Computed values

| crystal | space group | case | functional | remark | result |
|---|---|---|---|---|---|
| gaseous BMe(AsH3) | - | name: (arsine)(methyl)boron | ωB97M-V//ωB97X-D3(BJ) | a ground state's spin is unsure | singlet–triplet electronic energy gap (E_T − E_S) 0.50 eV |
| bulk MgO | Fm-3m | etch reaction MgO(s) + 2 CH3COOH(g) → Mg(CH3COO)2(g) + H2O(g) | HSE06-D3(BJ)//r2SCAN+rVV10 | only r2SCAN+rVV10 has a lab check's verdict | energy change of the overall reaction per etched atom 1.22 eV |
| a-InGaZnO4 at a low density of 5.24 g/cm³ | - | O atom (bonded to 1 Ga and 2 Zn; 2.68 Å from the defect) at an O vacancy holding one H (charge -1; as H on metal; the missing O was bonded to 1 Ga and 2 Zn; nearest metals Zn at 1.3 Å, Zn at 1.6 Å, Ga at 1.7 Å, In at 3.1 Å and Zn at 3.5 Å) | LAK on r2SCAN geometries | such values missed their lab check; a learned potential made the glass; metals trap two of the electrons, and in HSE06 such forms are almost never as stable as charge +1 | C_Q (e²qQ/h) of ¹⁷O 5.02 MHz |
| amorphous In-Ga-Zn-O (In:Ga:Zn = 1:3:2) | - | O atom (neighbours Ga at 1.87 Å (which has 4 O), Zn at 2.01 Å (5 O), In at 2.14 Å (4 O); 5.27 Å from the defect) at an O vacancy holding one H (charge 0; as H on metal; the missing O was bonded to 2 Ga and 1 Zn; nearest metals Ga at 1.9 Å, Zn at 1.9 Å, Ga at 2.5 Å, Ga at 3.2 Å and In at 3.4 Å) | LAK on r2SCAN geometries | not checked against measurements; a learned potential made the glass; this form is never the stable one in HSE06 | A_iso(¹⁷O) -108 MHz; principal value of A(¹⁷O) with the smallest magnitude -92.0 MHz; intermediate-magnitude principal component of the oxygen-17 hyperfine interaction -92.0 MHz; principal ¹⁷O HFCC (largest in magnitude) -141 MHz |
| pristine Pt(111) | - | one impact of a neutral 6.8 eV Xe atom, 45° off-normal incidence, aimed along a line 0.44 Å from one top-layer Pt atom and 1.89 Å from another, substrate temperature 0 K, depths relative to the highest substrate atom, negative above it | r2SCAN molecular dynamics | one trajectory, not a mean | E_kin of the slab at 130.1 fs 0.97 eV; E_kin of the slab at 136.1 fs 1.33 eV; E_kin of the slab at 194.8 fs 1.21 eV; E_kin of the slab at 222.9 fs 1.13 eV; E_kin of the slab at 251 fs 0.86 eV; E_kin of the slab at 307.3 fs 1.27 eV |
| bare TiN(100) | - | bis(ethylcyclopentadienyl)ruthenium adsorbed on a full inhibitor layer of methanethiol (bound by MeSH → CH3S* + ½ H2; 6.2 per nm²), less one molecule per cell,, 1.78 nm² cell | transition-state theory on rev-vdW-DF2//r2SCAN+rVV10 | not checked against measurements; with estimated vibrations | log10(k_des/s⁻¹) for molecular desorption at 150 °C 12.5 |
| Si40C44H60 model of a-SiC:H at 42 at% H | - | reaction Si-H + NH3 → Si-NH2 + H2 of one molecule with one Si-H bond, at one 1.49 Å bond picked as typical, with the attacked Si bonded to 1 H, 2 C and 1 Si, and the leaving H to 1 Si | rev-vdW-DF2 on r2SCAN+rVV10 geometries | the same calculation in r2SCAN+rVV10 missed its lab check on reaction energies; the glass is a bond-switching model | energy of reaction (referenced to the free gas and pristine glass, with the byproduct desorbed to the gas phase, negative when favorable) -0.11 eV |
| W/Cu(110) (single adatom) | - | - | r2SCAN+rVV10 | this method missed its lab check on metal adatoms; functionals disagree on its spin; one such structure, met by chance | adsorption energy from the free atom, once it has entered or rearranged the surface -4.914 eV |
| gas-phase reaction Ta((CH3)3CN)(N(CH3)2)3 → Ta((CH3)3CN)(CH3NCH2)(N(CH3)2) + HN(CH3)2 | - | - | r2SCAN+rVV10//PBE0-D3(BJ) | the same calculation in ωB97M-V missed its lab check on main-group barriers; the saddle lies below the separated products | activation enthalpy of an individual reaction step at 298 K 148.4 kJ mol⁻¹ |
| H-passivated Si(100)-2×1 with each dimer atom bonded to one H | - | reaction Si-H* + SiHCl3 → Si-SiHCl2* + HCl, 1.18 nm² of surface per supercell | ωB97M-V//r2SCAN+rVV10 | not checked against measurements | ΔE, separated reactants → adsorbed products 0.36 eV; ΔE_rxn (separated reactants → separated products) 0.55 eV; desorption energy E_des of the gas-phase product 0.19 eV |
| bare Co(0001) surface | - | surface Co atom (bonded to 9 Co, and to Pt of the adsorbate; 0.1 Å below the adsorbate-free surface's top heavy atom) beside reacted Pt(MeCp)Me3 (split into C7H10Pt (on Co) and 2 × CH3 (on Co)), adsorbate coverage of 1.19 per nm² | RPBE ΔSCF on r2SCAN+rVV10 geometries | its lab check passed, but had no case like this; other products may be lower; about the mean of a spin-split line | ΔBE(Co 2p3/2) vs. the substrate peak 0.01 eV |
| CH3CH(O)CH2NCH/δ-Ni2Si(100) (Ni-terminated, axes b < a < c) | - | - | RPBE//rev-vdW-DF2 | the same calculation in rev-vdW-DF2 missed its lab check | formation energy referenced to gas-phase CH4, NH3, H2O and H2 5.37 eV |
| amorphous In-Zn oxide (In:Zn = 1:3) | - | Zn atom (bonded to 3 O; to 4 O without the defect; 1.76 Å from the defect) at an O vacancy (charge 0; the missing O was bonded to 1 In and 3 Zn; nearest metals Zn at 1.7 Å, Zn at 1.8 Å, In at 2.0 Å, Zn at 2.4 Å and In at 3.3 Å) | r2SCAN | such values missed their lab check; a learned potential made the glass | ⁶⁷Zn C_Q 12.2 MHz; EFG asymmetry parameter η 0.26 |
| V_O defect in the interface region of a-HfO2 on a-In3GaZn2O8 | - | 5.1 Å into the amorphous HfO2 from interface 1, total charge +2, reaction: H in the O vacancy + H on a nearby anion → the vacancy + H2 | r2SCAN | one path at one site in one model; the reactants have a lower arrangement; not checked against measurements | barrier for the forward reaction 0.48 eV; energy of the final state relative to the initial state -0.07 eV |
| W | Im-3m | Zr on W's site at the top of the slip by 1/2[1-11] on (110) | r2SCAN | - | Bader charge of Zr at the site nearest the fault plane 1.29 e; shortest interatomic distance from Zr at the site adjacent to the fault plane (closest site) 2.801 Å; Q_Bader(Zr), far from the fault 1.30 e; shortest bond length of Zr in the bulk-like region away from the fault 2.788 Å; relaxation volume at a bulk-like site far from the fault plane 4.2 Å³ |
| vanadium aluminium carbide (V2AlC) | P6_3/mmc | Al diffusion via vacancies, diffusion of a constituent element | r2SCAN | not checked against measurements; activation energies built on it missed their lab check | migration barrier within the (001) plane 0.82 eV |
| polar Pca2₁ ZrO2 with cation-site fractions of 3.12% Al and 3.12% Ta | - | no applied stress, one quasirandom Zr30AlTaO64 supercell, lowest-energy route found for polarity inversion of 32 f.u., path unconstrained | PBEsol | not checked against measurements | barrier height for polarization switching 23.8 meV per formula unit |
| vapor-phase elimination of atomic F from HfF3(NH3) to give HfF2(NH3) | - | - | B2GP-PLYP-D3(BJ)//ωB97X-D3(BJ) | not checked against measurements; the spin-orbit correction may lower a closed shell slightly too much | BDE(0 K) 6.69 eV |
| the gas-phase ion-pair formation e⁻ + WO2H(OiPr) → WO2(OiPr)⁺ + H⁻ + e⁻ | - | - | r2SCAN-D4//ωB97X-D3(BJ) | not checked against measurements | thermodynamic energy threshold E_thr at 0 K 11.15 eV |
| pentamolybdenum trisilicide (Mo5Si3) | I4/mcm | 0.2 at% Mo above stoichiometry | r2SCAN + dilute-defect thermodynamics | this method missed its lab check on diffusion in compounds; a lower path may exist | effective E_a of diffusion by the Mo vacancy mechanism at 300 °C, basal plane, sum of formation and migration energies 6.11 eV; effective E_a of diffusion by the Si vacancy mechanism at 300 °C, basal plane, sum of formation and migration energies 6.56 eV; Arrhenius activation energy of D_⊥c for the Mo antisite-vacancy pair at 300 °C, including defect formation and migration 4.92 eV; Arrhenius activation energy of D_⊥c for the Si antisite-vacancy pair at 300 °C, including defect formation and migration 8.74 eV; Q_2V,eff (⟂ c, 300 °C), E_f,2V + E_m,2V 5.35 eV |
| bare Mo(110) | - | reaction GaCl3 → GaCl2* + Cl* at a full inhibitor layer of butanethiol (bound by BuSH → C4H9S* + ½ H2; 5.9 per nm²), less one molecule per cell,, 1.54 nm² cell, gas at 10 Pa | transition-state theory on optB88-vdW//r2SCAN+rVV10 | not checked against measurements; from a constrained structure, not a true saddle; the inhibitors move aside, over an unknown barrier; the top may be a constrained point on the way into the layer; with estimated vibrations | log10 of the reactive sticking probability at 250 °C 0.0 |
| β-Ga2O3:Y (C2/m) with [Y] = 1.6×10²¹ cm⁻³ (4.17% of the Ga sites) | - | ordered array of neutral impurities, 6 nearest-neighbor O, pure host's r2SCAN lattice, local symmetry C_s, spin-orbit coupling neglected | LAK on r2SCAN geometries | not checked against measurements | ΔE_V on doping (host-core aligned) -0.020 eV; VBM spectral weight 94 %; percentage contribution of yttrium to the valence band maximum (VBM) 0.4 %; energy shift of the bottom of the conduction band on doping, with the cores of the host atoms lined up 0.151 eV; remaining spectral weight at the bottom of the conduction band 93 %; CBM weight on Y 0.9 % |
| NH2/NH3-terminated AlN(0001), with NH2 on 3/4 and NH3 on 1/4 of the topmost Al atoms | - | reaction N-H* + Ru(dmbd)(CO)3 → N-Ru(CO)3(dmbd·H)* (Ru(dmbd)(CO)3 = tricarbonyl(2,3-dimethylbutadiene)ruthenium), 1.00 nm² of surface per supercell | rev-vdW-DF2//r2SCAN+rVV10 | not checked against measurements; includes a surface proton's move; the polar slab has an unscreened field | ΔE, separated reactants → adsorbed products 1.90 eV |
| subsurface interstitial O under the Rh(111) surface | - | the most weakly bound atom of an adsorbed layer of 10.6 O atoms/nm² (6 per cell), with the others left on the surface, most stable site up to 2.15 Å deep | RPBE on rescaled rev-vdW-DF2 geometries | the same calculation in rev-vdW-DF2 missed its lab check on pure metals | energy with respect to surface-adsorbed O 1.67 eV |